Calculated properties

We ran HSE06 (VASP, unrelaxed, k points: 2) on substitutional As at the Ge site with 8 Ti and 1 Si neighbours (site 7) in the amorphous layer of the a-Ti₀.₆₂(Si,Ge)0.38/Si₀.₅Ge₀.₅ contact (sample 1) and found that its segregation energy ΔE_seg vs. bulk is -1.46 eV and its n-SBH change is -0.001 eV.

We ran HSE06+SOC on the Si₀.₅Ge₀.₅/amorphous Ti₀.₅₀(Si,Ge)0.50 interface (sample 7) with Sb in place of Si at site 1 of layer 4 (neighboring atoms: 3 Ge and 1 Si) and found that its segregation energy ΔE_seg vs. bulk is -0.46 eV and its n-SBH change is -1.278 eV.

When Se for Si in plane 2 (site 2, with 2 Ti and 3 Si as neighbours) at a contact of amorphous Ti0.50Si0.50 on Si, sample 14 is calculated with r²SCAN (VASP, relaxed, k points: 4), the segregation energy ΔE_seg vs. bulk is -1.46 eV, the n-SBH change is 0.142 eV and the ΔV on dopant incorporation is -5.28 Å3.

We ran HSE06 (VASP, unrelaxed, spin: True) on Al replacing Ge in layer 1 at an amorphous Ti₀.₅₀(Si,Ge)0.50 contact to Si₀.₅Ge₀.₅ (sample 9, site 4, nearest neighbours: 3 Ti, 2 Ge, 1 Si) and found that its segregation energy ΔE_seg vs. bulk is -0.64 eV and its n-SBH change is 0.252 eV.

We ran r²SCAN (VASP, relaxed) on S_Si at the a-Ti₀.₅₀Si₀.₅₀/Si contact (plane 4, site 6, 4 Si neighbours, wide sample 8) and found that its segregation energy ΔE_seg vs. bulk is -1.38 eV, its n-SBH change is -0.430 eV and its ΔV on dopant incorporation is 3.77 Å3.

When B for Si in plane 1 (site 1, with 4 Si as neighbours) at a contact of amorphous Y0.33Si0.67 on Si, sample 4 is calculated with HSE06+SOC, the segregation energy ΔE_seg vs. bulk is -0.24 eV and the n-SBH change is 0.335 eV.

When wide sample 7 of an amorphous Ti₀.₅₀Si₀.₅₀ contact on Si with As at interstitial site 2 of the film (neighbours: 2 Ti, 4 Si) is calculated with HSE06+SOC, the segregation energy ΔE_seg vs. bulk is -0.87 eV and the n-SBH change is 0.046 eV.

When Ga substituting for Si in atomic layer 1 of the interface between amorphous Ti₀.₅₀Si₀.₅₀ and Si (site 3, coordinated by 4 Ti and 2 Si, sample 6) is calculated with HSE06 (VASP, unrelaxed), the segregation energy ΔE_seg vs. bulk is -1.08 eV and the n-SBH change is 0.150 eV.